Calculated properties

CaF2-type NiSi$_2$(110) grown on orthorhombic InOF(100) was studied in r²SCAN+rVV10 (remark: this method failed a lab check: work of separation), where its W$_{sep}$ equals 1.45 J/m^2.

the In2Se3-oct/BiOI vdW heterojunction was studied in r²SCAN+rVV10 with HSE06 band edges (remark: this method failed a lab check: barrier for holes), where its valence-band edge of BiOI above that of In$_2$Se$_3$-oct equals 0.0693 eV.

rhombohedral MgTiO$_3$(10$\bar{1}$4) grown on bixbyite Lu$_2$O$_3$(110) was studied in r²SCAN+rVV10, where its W$_{sep}$ equals 1.67 J/m^2, its shortest distance across the interface equals 1.87 Å and its interfacial dipole energy equals 1.52 eV.

Th2SnO2 in I4/mmm was studied in r²SCAN, where its weight gain in the first step of aluminum uptake equals 4.4 %.

Within r²SCAN+rVV10 with HSE06 band edges, C2/m Ga2O3(100) on P42/mnm MgF2(100) is found to have a valence-band edge of Ga$_2$O$_3$ above that of MgF$_2$ of 2.40 eV and a conduction-band edge of Ga$_2$O$_3$ above that of MgF$_2$ of -3.06 eV.

Within r²SCAN+rVV10 with HSE06 band edges, cubic pyrochlore Ca$_2$Nb$_2$O$_7$(110) covered by monoclinic Lu$_2$WO$_6$(001) is found to have a valence-band edge of Lu$_2$WO$_6$ above that of Ca$_2$Nb$_2$O$_7$ of -1.46 eV and a conduction-band edge of Lu$_2$WO$_6$ above that of Ca$_2$Nb$_2$O$_7$ of 0.356 eV.

MoNb$_3$B$_8$ in P6/mmm (partner: Mg(0001), face: (0 0 1)) was studied in r²SCAN, where its r²SCAN adhesion energy per unit area on magnesium (0001) equals 3.38 J/m^2.

the junction between InGaAs (In fraction 0.9375) and In$_{0.25}$Al$_{0.75}$As$_{0.75}$Sb$_{0.25}$, coherently strained to (001)-oriented InAs was studied in HSE06+SOC, where its conduction-band edge of In$_{0.25}$Al$_{0.75}$As$_{0.75}$Sb$_{0.25}$ above that of In$_{0.9375}$Ga$_{0.0625}$As equals 0.991 eV, its valence-band edge of In$_{0.9375}$Ga$_{0.0625}$As above that of In$_{0.25}$Al$_{0.75}$As$_{0.75}$Sb$_{0.25}$ equals -0.0346 eV, its calculated bandgap of In$_{0.9375}$Ga$_{0.0625}$As equals 0.277 eV and its calculated bandgap of In$_{0.25}$Al$_{0.75}$As$_{0.75}$Sb$_{0.25}$ equals 1.23 eV.

α-CaF$_2$(110) grown on orthorhombic YAlO$_3$(100), fit 2 was studied in r²SCAN+rVV10, where its W$_{sep}$ equals 1.32 J/m^2, its shortest distance across the interface equals 2.17 Å and its interfacial dipole energy equals -0.903 eV.

F-43m LiAlGe(100) on Fd-3m Si(100) was studied in r²SCAN+rVV10 with HSE06 band edges, where its valence-band edge of LiAlGe above that of Si equals 0.737 eV and its conduction-band edge of LiAlGe above that of Si equals -0.0539 eV.

Within r²SCAN+rVV10, the SiH/In2Se3-oct vdW heterojunction (remark: unreliable, as it has next to no gap) is found to have an adhesion energy of 8.31 meV/Å^2, an interlayer distance of 2.71 Å and an interface dipole potential step of -0.213 eV.

fcc Co(100) grown on TiO$_2$(112) [I4$_1$/amd] was studied in r²SCAN+rVV10 (remark: this method failed a lab check: work of separation), where its W$_{sep}$ equals 1.23 J/m^2.